Simulation summary

r2SCAN meta-GGA run on cubic Sr3Sb4O12 in Im-3m finished: root-mean-square Fermi speed ⟨v_F²⟩^(1/2) = 8.66 10⁵ m/s, ωp,a = 3.20 eV, plasma frequency for light polarized along b = 3.20 eV, ωp,c = 3.20 eV
r2SCAN meta-GGA run on rhombohedral Zr-Fe compound ZrFe3 in R-3m finished: net magnetization = 1.5 μ_B/atom
a photodiode's simulation (drift-diffusion, with HSE06's gap and carriers and r²SCAN's spectrum) run on tetragonal Zn3BeO4 (zinc beryllium oxide) in I-42m (remark: for evenly absorbed light, since the calculation absorbs none) finished: photodiode 3 dB bandwidth = 2.48 GHz, photocurrent density at saturation = 498.3 A/cm²
r²SCAN+rVV10 run on rhombohedral NaSn2P2 (sodium tin phosphide) in R-3m finished: ωp,a = 2.99 eV, plasma frequency for light polarized along b = 2.99 eV, ωp,c = 1.71 eV, largest plasma energy ħω_p along any direction = 2.99 eV
Meep, on r²SCAN+U with the gap of HSE06 run on orthorhombic YMoO3 (yttrium molybdenum oxide) in Pnma finished: WGP ER (λ = 193 nm) = 40.3 dB, TM transmittance of the wire-grid polarizer at 193 nm = 18 %
r²SCAN+rVV10 run on rhombohedral CdGe2As2 in R-3m finished: G = 26 GPa, Young's modulus (Y) = 69 GPa
r2SCAN meta-GGA run on ZrCuSiAs-type MnLaAsO(102) finished: surface energy = 0.8 J m⁻²
r²SCAN+rVV10 run on monoclinic AlGe2Bi in Cc finished: net magnetization = 0.0 μ_B/atom
optB86b-vdW run on rhombohedral Bi2As2Se3 in R-3m finished: volume per atom = 26 Å³/atom
HSE06 hybrid DFT run on hexagonal perovskite Ta4Ba5O15, temperature: 300 finished: phonon thermal conductivity in the direction of highest conductivity at 300 K from HSE06 Boltzmann transport calculations = 3.08 W m⁻¹ K⁻¹, κL,avg (300 K, isotopically pure, BTE, HSE06) = 2.66 W m⁻¹ K⁻¹, HSE06-BTE ratio of four-phonon to total scattering for heat-conducting modes at T = 300 K = 9.0 %, phonon MFP at 50% of cumulative κL at 300 K from the HSE06 Boltzmann transport equation = 9.3 nm, lattice thermal conductivity along the a axis at 300 K from the Boltzmann transport equation with HSE06 = 3.08 W m⁻¹ K⁻¹, lattice contribution to the thermal conductivity along b at 300 K (Boltzmann transport, HSE06 hybrid functional) = 3.08 W m⁻¹ K⁻¹
r²SCAN+rVV10 run on CaHgSn2P4 in I-4 finished: volume per atom = 27 Å³/atom
r²SCAN+rVV10 run on TeS2 in R-3m finished: volume per atom = 25 Å³/atom
HSE06, on the structure from r²SCAN+rVV10, of the electrons alone, at long wavelengths run on monoclinic ordered ZnTe0.5S0.5 in Cm finished: birefringence at the HSE06 level = 0.017, n (HSE06) = 2.523
strained cells' levels (r²SCAN, without spin-orbit coupling) run on trigonal Mg2ZnO3 (magnesium zinc oxide) in P-3m1 finished: deformation potential Ξ of the conduction band = 7.0 eV
Boltzmann equation in r²SCAN run on Hf2AlN MAX phase in P63/mmc finished: fractional contribution of intermode tunnelling to κph at T = 300 K from the phonon Boltzmann equation in r2SCAN = 0.00 %, mean fractional phonon linewidth at T = 300 K from r²SCAN Boltzmann transport calculations = 0.60 %
GGA-PBEsol run on orthorhombic Ca-Au-Ga compound Ca2Au3Ga2 in Cmcm finished: G = 22 GPa, Young's modulus (Y) = 60 GPa